Computed values

| Crystal | Space group | Case | Functional | Remark | low-frequency dielectric constant |
|---|---|---|---|---|---|
| trigonal Ba2SH2 | P-3m1 | under an applied pressure of 1.5 GPa | r2SCAN+D3(BJ) | - | 9.6 |
| orthorhombic Ga3BP4 | Amm2 | - | PBEsol | doubtful | 12.6 |
| orthorhombic Zn2Cd2BeSe5 | Imm2 | - | r²SCAN | - | 9.8 |
| rhombohedral KH3N3C3O3Cl | R3m | - | r²SCAN | - | 5.5 |